Simulation summary

cadmium telluride (F$\bar{4}$3m), [100] tensile deformation with full transverse and shear relaxation / r2SCAN meta-GGA / σ$_{true}$ at 1% tensile strain: 0.24 GPa / σ$_{true}$ at 2.5% tensile strain: 0.63 GPa / σ$_{true}$ at 5% tensile strain: 1.35 GPa / σ$_{true}$ at 7.5% tensile strain: 2.14 GPa / σ$_{true}$ at 10% tensile strain: 3.00 GPa / σ$_{true}$ at 12.5% tensile strain: 3.92 GPa
Al (Fm-3m), in uniaxial strain normal to (100), lateral lattice held / r2SCAN meta-GGA / σ$_{true}$ at 18% tensile strain: 13.4 GPa / σ$_{true}$ at 21% tensile strain: 14.0 GPa
silicon dioxide (P3$_{1}$21), alpha-quartz form, [10$\bar{1}$0] tensile test, cell otherwise relaxed / GGA-PBEsol / σ$_{true}$ at 12.5% tensile strain: 13.4 GPa / σ$_{true}$ at 15% tensile strain: 17.6 GPa / σ$_{true}$ at 17.5% tensile strain: 22.0 GPa / σ$_{true}$ at 20% tensile strain: 26.5 GPa / σ$_{true}$ at 22.5% tensile strain: 31.1 GPa / σ$_{true}$ at 25% tensile strain: 35.8 GPa
iridium (Fm$\bar{3}$m), [210] tensile deformation with full transverse and shear relaxation / r2SCAN meta-GGA / σ$_{true}$ at 1% tensile strain: 5.45 GPa / σ$_{true}$ at 2.5% tensile strain: 12.9 GPa / σ$_{true}$ at 5% tensile strain: 23.0 GPa / σ$_{true}$ at 7.5% tensile strain: 30.1 GPa